First-principles data

RbGeBr2I (space group P21/m), neutral I-on-Ge antisite, 30-atom cell by DD-r2SCANH (remark: doubtful) → calculated widest DOS gap near the Fermi level E$_F$ 2.111 eV
Cd$_5$Mg$_3$Te$_8$ (space group Pm, No. 6), Bi substitutional on Te (site 4 of 8), 1 in 16 by DFT (r2SCAN) (remark: doubtful: the moment doesn't fit the electron count, so bands are partly filled on this k-mesh) → calculated widest DOS gap near the Fermi level E$_F$ 1.045 eV, calculated ε(lowest unoccupied) − ε(highest occupied) 0.000 eV
Ba2Au (space group I4/mmm) by hybrid DFT (HSE06) → electronic density of states near the Fermi level (within about 0.4 eV) 0.809 states/eV per atom
A15 IrCr$_3$, Zn substitutional on Ir, 1 in 8 by optB88-vdW → electronic density of states near the Fermi level (within about 0.4 eV) 1.315 states/eV per atom
monoclinic nickel tungstate(1 1 0) surface, 7.1 Å film by hybrid DFT (HSE06) (remark: not the ground state; doubtful: it includes the strain energy of another functional's geometry) → surface energy σ 0.74 J/m2
K$_3$CsTe$_2$Cl$_8$I$_4$ (space group P-4m2, No. 115) by DFT (r2SCAN) → direction-averaged hole mass m$_h$ (harmonic mean) 0.983 m0, optical transition energy (median) 4.952 eV
Ag$_3$SiTe$_4$ (space group I-42m, No. 121), Al substitutional on Si, 1 in 5 by DFT (r2SCAN) → electronic density of states near the Fermi level (within about 0.4 eV) 0.509 states/eV per atom
Au$_9$MnMg$_2$ (space group P4/mmm, No. 123), neutral Mg on the Au site (site 1 of 4), 24-atom cell, from the pure elements by PET-OMat-S (machine-learned potential) → E$_{form}$ -0.77 eV
Sc$_2$SbBi (space group R-3m, No. 166), neutral Sc vacancy, 28-atom cell, from the pure elements by rev-vdW-DF2 (remark: doubtful: it includes the strain energy of another functional's geometry) → E$_{form}$ 3.26 eV
Sn$_2$Cu$_2$La$_3$(1 0 0) surface (space group Immm, No. 71), 10.9 Å film by hybrid DFT (HSE06) → electronic density of states near the Fermi level (within about 0.2 eV) 0.597 states/eV per atom, near-E$_F$ spin polarization 42.17 %, largest local magnetic moment (spin contribution) 0.338 μ_B
VCo3Ni4 (space group I4/mmm), (100) surface, 5.2 Å film by DFT (PBEsol) (remark: doubtful) → workfunction 4.82 eV
TiZrSi (space group P4/nmm, No. 129), neutral interstitial N, 24-atom cell, from the pure elements by DFT (r2SCAN) → E$_{form}$ -2.56 eV
Ge2Si7C (space group Cm) by GFN1-xTB (tight binding) → calculated band gap 0.00 eV
NiMoTi$_4$ (space group P4/mmm, No. 123), neutral Ni vacancy, 24-atom cell, from the pure elements by DFT (PBEsol) → E$_{form}$ 2.05 eV
AuGaS2 (space group Cc), (010) surface, 12.6 Å film by hybrid DFT (HSE06) → mean nearest-neighbour distance 2.271 Å, geometric slab thickness excluding atomic radii 12.29 Å, separation of the closest pair of atoms 2.147 Å
Ga$_4$NP$_2$Sb(11-20) surface (space group P3m1, No. 156), 7.6 Å film by SOGGA → EA 4.09 eV
PdAgSn2 (space group P-3m1) by HSE03 → electronic density of states near the Fermi level (within about 0.2 eV) 0.313 states/eV per atom, Fermi velocity averaged over the Fermi surface 11.19 10⁵ m/s
PdPtSc$_2$ (space group Fm-3m, No. 225), neutral Pd on the Pt site, 32-atom cell by DFT (r2SCAN) → average nearest-neighbor outward relaxation at the defect site 0.012 Å, maximum atomic displacement in the host lattice 0.012 Å
Al$_3$IrHf$_3$Si$_2$(10-10) surface (space group P-62m, No. 189), 17.0 Å film by DFT (PBEsol) → surface energy σ 1.72 J/m2
Pd$_3$Mg$_4$ (space group R-3, No. 148), Cu substitutional on Pd, 1 in 12 by hybrid DFT (HSE06) → ΔE$_{sub}$ 1.51 eV
dittmarite-type KH$_2$CoPO$_5$, neutral P on the Co site, 40-atom cell by r2SCANh (remark: doubtful) → calculated widest DOS gap near the Fermi level E$_F$ 1.246 eV
WMoS4 (space group Cm), sheet, 2 layers by DFT-LDA (remark: doubtful) → EA 4.45 eV
TlFe$_2$S$_2$ (space group I4/mmm, No. 139), neutral S on the Tl site, 25-atom cell by hybrid DFT (HSE06) → electronic density of states near the Fermi level (within about 0.4 eV) 0.204 states/eV per atom
Zr3Ga3Al (space group C2/m) by DFT (PBEsol) → volume per atom 18.2 Å3/atom